crystal & symmetry & system & method & remark & result & experimental value \\
\hline
Sc$_{6}$GeN$_{5}$(001) surface & P4mm & - & r2SCAN & - & surface formation energy 0.3 J/m^2 & - \\
Ni$_{4}$AsTe$_{7}$ & P3m1 & - & r2SCAN & - & crystallographic density D$_{x}$ 7.25 g/cm3; decomposition energy (negative if stable) 26 meV per atom; energy of cohesion 3.31 eV/atom; N(E$_{F}$) 0.48 per eV per atom & - \\
ZnSiO$_{3}$ & Pnma & - & r²SCAN+rVV10 & - & compression modulus 118 GPa & ZnSiO3 (ilmenite): bulk modulus 216 GPa (K' assumed 4, static compression XRD) \\
4H-BaGeO3 & P63/mmc & (11-21) surface & r2SCAN & perhaps lowered by a distortion & surface formation energy 0.8 J/m^2 & - \\